Simulation summary

We ran r²SCAN on RuLa$_3$ in I$\bar{4}$2m, #121 and found that its volume is 29.8 Å³ per atom.